Simulation summary

Task: estimate the DFT-PBEsol result for HfZrSn$_{2}$S$_{8}$(100) surface (I$\bar{4}$m2) (8.3 Å film).
Answer: surface formation energy 0.32 J/m²

Task: estimate the DFT (LDA) result for iron disilicide(110) surface (P4/mmm) (7.6 Å film).
Answer: electronic density of states near the Fermi level (within about 0.2 eV) 0.652 states/eV per atom

Task: estimate the TPSS result for Ba$_{4}$SrCaO$_{6}$ (C2/m) (remark: doubtful: it includes the strain energy of another functional's geometry).
Answer: heat of formation -2.65 eV/atom

Q: What does DFT-PBEsol give for a neutral vanadium vacancy defect in Nb$_{2}$V$_{3}$Fe (P6$_{3}$/mmc) (36-atom cell)?
A: The electronic density of states near the Fermi level (within about 0.4 eV) is 1.102 states/eV per atom.